* m-ZrO2 (space group P21/c) with substitutional La at 3.12% and Ga at 3.12% of cation sites plus charge-compensating vacancies at 1.56% of O sites, σ = 0, single SQS configuration, Zr30LaGaO63: r2SCAN+rVV10 effective coordination number of La 5.9, average length of bonds to La 2.368 Å, effective coordination number of Zr 6.6, average length of bonds to Zr 2.138 Å, effective coordination number of Ga 5.7, average length of bonds to Ga 2.026 Å
* polar orthorhombic (Pca21) HfO2 with La on 6.25% of the cation sites and compensating vacancies on 1.56% of the O sites, (001) film, εxx = εyy = +3%, single SQS cell (Hf30La2O63): r2SCAN+rVV10 effective coordination number of La 6.5, average length of bonds to La 2.415 Å, effective coordination number of Hf 6.3, average length of bonds to Hf 2.135 Å, effective coordination number of O 3.1, average length of bonds to O 2.142 Å